Computed values

chalcopyrite magnesium germanium phosphide, Rh dopant on a Mg site, 12.5% Rh-doped / HSE / computed largest spacing between adjacent energy levels near the Fermi level: 0.397 eV / computed energy of the lowest unoccupied state relative to the highest occupied state: 0.000 eV [measured: undoped MgGeP2 (sphalerite, F-43m): band gap = 2.0 eV]